N dangling bond (back-bonded to two Si atoms) with added H near the Si₃N₄/Si(001) interface, a-Si₃N₄ side of interface 1, d = 3.4 Å by HSE06 (remark: one site in one model; a lower structure may be missing; not checked against measurements) -> binding energy (positive if bound) relative to interstitial H 4.3 Å into the amorphous Si3N4 (Fermi level at the VBM of Si) 1.34 eV, binding energy (positive if bound) relative to interstitial H 4.3 Å into the amorphous Si3N4 (Fermi level at mid-gap of Si) 1.34 eV, binding energy (positive if bound) relative to interstitial H 4.3 Å into the amorphous Si3N4 (Fermi level at the CBM of Si) 1.34 eV